Calculated properties

Ge<sub>2</sub>TeSe (R-3m) by r2SCAN+rVV10 -> formation energy -0.13 eV/atom
LiBa2Bi3 (P4/nmm) by r2SCAN+rVV10 -> formation energy -0.86 eV/atom
Ca<sub>2</sub>GaSbO<sub>6</sub> (P2<sub>1</sub>/c) by r2SCAN -> formation energy -2.49 eV/atom
Nd<sub>2</sub>CoGaO<sub>6</sub> (neodymium cobalt gallium oxide) (R-3), spin-restricted by r2SCAN+U -> formation energy -2.76 eV/atom
calcium carbide (Immm) by PBE -> formation energy 0.21 eV/atom [measured: CaC2 (C11, I4/mmm): formation enthalpy = -59.8 kJ/mol (298 K)]
B2 AuZn (Pm-3m) by r2SCAN -> formation energy -0.22 eV/atom [measured: formation enthalpy = -46.1 kJ/mol (298 K)]
BaMo3N6 (P6322) by r2SCAN -> formation energy -0.37 eV/atom
LiHo(CO<sub>3</sub>)<sub>2</sub> (R-3) by r2SCAN -> formation energy -2.30 eV/atom